{"formula": "the first transition state in the aqueous cleavage of the Si-F bond of SiH(SiH3)2-F (a cluster model of silicon after a halogen's etch) by water", "case": "3 further explicit waters, in pure water, associative path; at this point: Si-O forms and 2 H transfers", "xc": "B3LYP-D4/C-PCM", "internuclear distance of the scissile Si–F bond to the leaving group [Å]": 1.901, "magnitude of the imaginary vibrational frequency [cm⁻¹]": 464, "interatomic distance r(Si-O) for the developing bond [Å]": 1.823, "angle θ between the incipient bond and the bond to the leaving group (LG) [deg]": 171}
{"formula": "wurtzite AlN with Y on 16.7% of the cation sites", "case": "stress-free, one quasi-random Al40Y8N48 cell, uniform polarization reversal through the layered hexagonal structure", "xc": "HSE06 on r²SCAN+rVV10 geometries", "remark": "not checked against measurements", "polarization reversal barrier [meV per formula unit]": 230.1}
{"formula": "borophosphosilicate glass (Si₂₈B₆P₄O₇₅, B:P:Si = 3:2:14)", "case": "reaction P=O + NH3 → P(NH2)-OH of one molecule with one P=O bond, at one 1.45 Å bond picked for a low transition state, with the attacked P bonded to O at 1.45, O at 1.56, O at 1.57 and O at 1.58 Å, and the double bond's O to P at 1.45 Å, the 1st of 2 such", "xc": "PBE0-D3(BJ) on r²SCAN+rVV10 geometries", "remark": "barely checked against measurements; the glass is a bond-switching model; probably about 0.2 eV too low, to judge by coupled cluster on molecules", "energy of the transition state with respect to the separated reactants (free molecule and glass) [eV]": 0.97, "activation energy relative to the molecule's lowest-energy state next to the bond [eV]": 1.48}
{"formula": "cubic NiSi₂", "sg": "Fm3̄m, cubic", "case": "freestanding 4.97 nm thick membrane with (111) surface orientation, made, 48 atomic layers thick, Si surface and Ni subsurface layers on each side, 0.78 Å apart before relaxation", "xc": "r²SCAN", "remark": "this method missed its lab check on elements' work functions", "WF [eV]": 4.59}
{"formula": "solid C12H28GeN2S3 (SMILES CN(C)CC(C)(C)[S][Ge]1([S-])[S]C(C)(C)C[N+]1(C)C)", "case": "molecular crystal, space group P21/c, 4 formula units per primitive cell", "xc": "rev-vdW-DF2", "remark": "this method missed its lab check on differences between like compounds; this functional's sublimation energies depend on the pseudopotentials", "E_sub (no ZPE or thermal corrections) [kJ mol⁻¹]": 139.2, "approximate solid-to-gas enthalpy change at 298 K (static energy change − 2RT) [kJ mol⁻¹]": 134.3, "static sublimation energy without molecular relaxation [kJ mol⁻¹]": 146.9, "energy of the gas-phase optimised molecule relative to the isolated molecule in its crystal conformation [kJ mol⁻¹]": -7.7}
{"formula": "the aqueous cleavage of the Ga-P bond of Ga(OH)2(H2O)-PH2 (a cluster model of GaP) by HCl", "case": "3 further explicit waters, etchant at 1 mol/L, its parts already together, a path on which the metal first binds the new group", "xc": "DLPNO-CCSD(T)/CBS//B3LYP-D4 plus ωB97M-V/SMD solvation", "remark": "this method missed its lab check; the metal has fewer neighbors than in many solids, so may react far more easily than its film; the metal may hold too few waters; ωB97M-V's barriers on metals are below measured ones", "largest free energy barrier at 25 °C measured from the reactants or any preceding minimum [kJ mol⁻¹]": 74.4, "log₁₀(k_TST/s⁻¹) per bond (25 °C, [preassociated etchant] = 1 M)": -0.2}
{"formula": "Si dangling bond (backed by three O) with added H near the interface of SiO2 on Si(001) (model 2)", "case": "d_int = 2.6 Å (in a-SiO₂, from interface #1)", "xc": "HISS", "remark": "one site in one model; shallow levels aren't counted; a lower structure may be missing", "single stable charge state over the full range of EF in the Si gap [e]": 0.00}
{"formula": "wurtzite Al₀.₇₅Sc₀.₂₅N containing 16.7 at.% gallium relative to total cations", "case": "(0001) film, -1% epitaxial strain, one Al₂₈Sc₁₂Ga₈N₄₈ SQS supercell", "xc": "r²SCAN+rVV10", "average Born effective charge of N perpendicular to the c axis [e]": -2.71, "mean BEC of N along c [e]": -2.85}